DFT results

We ran r2SCAN on F on N's site with added H near the interface of Al2O3 on GaN(0001) (4.7 Å into the GaN from interface 1, the Ga face, (0001), of GaN against Al2O3) (remark: one site in one model; one charge is only metastable; its depth differs with its charge; the same calculation in HSE06 missed its lab check) and found that its energy of the +2/+1 transition level relative to the valence-band edge of GaN is -0.43 eV.

When a nitrogen dangling bond with three Ga neighbours plus an added F atom, near the interface of a HfO₂ on GaN(0001) stack (1.2 Å into the GaN from interface 2, the N face, (000-1), of GaN against HfO2) is calculated with HISS (remark: one site in one model; a lower structure may be missing; the passivant doesn't stay bonded at the defect; the defect moves or rebonds away from this site; its depth differs with its charge; the same calculation in HSE06 missed its lab check), the energy of the -1/-2 transition level relative to the valence-band edge of GaN is 1.85 eV.

When a Ga vacancy near the interface of pseudomorphic Al0.5Ga0.5N on GaN(0001) (6.2 Å into the GaN from interface 1, the Ga face, (0001), of GaN against Al0.5Ga0.5N, at a site bonded to 4 N) is calculated with TASK (remark: one site in one model; one charge is only metastable; the defect moves or rebonds away from this site; a broken-symmetry spin state; the same calculation in HSE06 missed its lab check), the energy of the +2/+1 transition level relative to the valence-band edge of GaN is -0.29 eV.

When interstitial hydrogen close to the interface between SiO₂ and GaN(11̄00) (4.6 Å into the amorphous SiO2 from interface 1, bonded to 1 O at charge +1, bonded to 1 Si at charge -1) is calculated with HISS (remark: one site in one model; one charge is only metastable; its depth differs with its charge; the same calculation in HSE06 missed its lab check), the energy of the +1/0 transition level relative to the valence-band edge of GaN is 4.88 eV.

When a missing nitrogen atom with 2 added fluorine atoms near the interface of Si₃N₄ with the polar faces of GaN (1.4 Å into the GaN from interface 1, the Ga face, (0001), of GaN against Si3N4) is calculated with TASK (remark: one site in one model; one charge is only metastable; the defect moves or rebonds away from this site; the same calculation in HSE06 missed its lab check), the energy of the +1/0 transition level relative to the valence-band edge of GaN is 3.15 eV.

We ran r2SCAN on interstitial oxygen close to the interface between Al₂SiO₅ and GaN(0001) (0.0 Å into the amorphous Al2SiO5 from interface 2, the N face, (000-1), of GaN against Al2SiO5, bonded to 1 Al + 3 Ga at charge +2, bonded to 1 Ga + 2 Si at charge -2) (remark: one site in one model; includes a wider rearrangement of the stack; the defect moves or rebonds away from this site; its depth differs with its charge; the same calculation in HSE06 missed its lab check) and found that its energy of the +2/0 transition level relative to the valence-band edge of GaN is 0.93 eV.

We ran r2SCAN on Ga vacancy near the pseudomorphic Al₀.₂₅Ga₀.₇₅N/GaN(0001) interface (1.6 Å into the GaN from interface 2, the N face, (000-1), of GaN against Al0.25Ga0.75N, at a site bonded to 4 N) (remark: one site in one model; a metastable level in HSE06; a broken-symmetry spin state; the same calculation in HSE06 missed its lab check) and found that its energy of the +1/0 transition level relative to the valence-band edge of GaN is 0.04 eV.